DFT (r2SCAN) gives SrPtC3 (space group P6/mmm) a formation enthalpy of -0.38 eV per atom. DFT (r2SCAN) gives AlIrO4 (space group Cmmm) a formation enthalpy of -1.84 eV per atom. DFT (r2SCAN) predicts that SrBeAsH (space group P4/nmm) has a formation enthalpy of -0.77 eV per atom. DFT (r2SCAN) predicts that HgHfO3 (space group R-3c) has a formation enthalpy of -2.37 eV per atom. r²SCAN+D4 predicts that Cd3Sb2S4Br4 (space group C2/m) has a formation enthalpy of -0.72 eV per atom. r²SCAN+D4 gives SbIO2F4 (space group C2) a formation enthalpy of -1.69 eV per atom. r²SCAN+rVV10 gives NiAs-type vanadium phosphide (space group P63/mmc) a formation enthalpy of -0.93 eV per atom. Experimentally, it has a formation enthalpy of -255.2 kJ/mol (298 K). r²SCAN+rVV10 gives LaInI4 (space group C2/m) a formation enthalpy of -1.27 eV per atom. DFT (PBEsol) predicts that antiperovskite Ni3InC has a formation enthalpy of -0.10 eV per atom. DFT (PBEsol) predicts that GaSi2N2 (space group P-3m1) has a formation enthalpy of -0.59 eV per atom. DFT (r2SCAN) predicts that InGaO3 (space group R-3) has a formation enthalpy of -1.93 eV per atom. DFT (r2SCAN) predicts that Rb3TbCl6 (space group R3) has a formation enthalpy of -2.44 eV per atom. DFT (PBE) predicts that Ta3VRu2 (space group Cmmm) has a formation enthalpy of -0.34 eV per atom. r²SCAN+rVV10 gives PbBi2Te2 (space group R-3m) a formation enthalpy of -0.12 eV per atom. r²SCAN+U gives Li7Mn2O2F7 (space group I4/mmm) a formation enthalpy of -2.87 eV per atom. DFT (r2SCAN) predicts that PtAuSn2 (space group P-3m1) has a formation enthalpy of -0.36 eV per atom.